DFT results

| Crystal | Symmetry | Case | Functional | Result |
|---|---|---|---|---|
| C14 ScFe2 | - | - | r²SCAN+DMFT at 600 K with a fixed double counting, paramagnetic | paramagnet's gap by DMFT 0.0 eV; largest instantaneous local moment along one axis by DMFT 2.00 μB; lasting local moment by DMFT 0.92 μB |
| ZrTi3N4 | Cmmm | - | PBEsol+DMFT at 600 K with a fixed double counting, paramagnetic | paramagnet's gap by DMFT 0.0 eV; mass enhancement by DMFT 1.19; electronic heat capacity coefficient γ by DMFT, per formula unit 9.5 mJ/(mol K²); instantaneous local moment by DMFT 1.464 μB; lasting local moment by DMFT 0.13 μB |
| Ti3CN2 | P-3m1 | double counting: following, bands: pbesol, kelvin: 600 | PBEsol+DMFT at 600 K, paramagnetic | paramagnet's gap by DMFT 0.0 eV; mass enhancement by DMFT 1.16; electronic heat capacity coefficient γ by DMFT, per formula unit 6.2 mJ/(mol K²); lasting local moment by DMFT 0.10 μB; instantaneous local moment by DMFT 1.46 μB |
| ZrMoN2 | Pnma | double counting: following, bands: r2scan, kelvin: 600 | r²SCAN+DMFT at 600 K, paramagnetic | paramagnet's gap by DMFT 0.0 eV; mass enhancement by DMFT 1.06; electronic heat capacity coefficient γ by DMFT, per formula unit 2.6 mJ/(mol K²); paramagnet's largest lasting local moment along one axis by DMFT 0.08 μB; largest instantaneous local moment along one axis by DMFT 1.674 μB |
| Hf3NbCo8 | R3m | j: 0.0, double counting: fixed, bands: r2scan, kelvin: 600 | r²SCAN+DMFT at 600 K with J = 0 eV and a fixed double counting, paramagnetic | paramagnet's gap by DMFT 0.0 eV; mass enhancement by DMFT 1.30; electronic heat capacity coefficient γ by DMFT, per formula unit 50.9 mJ/(mol K²); paramagnet's largest lasting local moment along one axis by DMFT 0.12 μB; largest instantaneous local moment along one axis by DMFT 1.616 μB |
| Fe7Ni3 | C2/m | - | PBEsol+DMFT at 600 K with a fixed double counting, paramagnetic | paramagnet's gap by DMFT 0.0 eV; instantaneous local moment by DMFT 2.575 μB; lasting local moment by DMFT 2.22 μB |
| WCo3 | P-6m2 | - | PBEsol+DMFT at 600 K with a fixed double counting, paramagnetic | paramagnet's gap by DMFT 0.0 eV; mass enhancement by DMFT 1.95; electronic heat capacity coefficient γ by DMFT, per formula unit 37.7 mJ/(mol K²); instantaneous local moment by DMFT 1.631 μB; lasting local moment by DMFT 0.80 μB |
| CoAl2 | Fd-3m | - | PBEsol+DMFT at 600 K with a fixed double counting, paramagnetic | paramagnet's gap by DMFT 0.0 eV; mass enhancement by DMFT 1.25; electronic heat capacity coefficient γ by DMFT, per formula unit 4.9 mJ/(mol K²); largest instantaneous local moment along one axis by DMFT 1.31 μB; paramagnet's largest lasting local moment along one axis by DMFT 0.10 μB |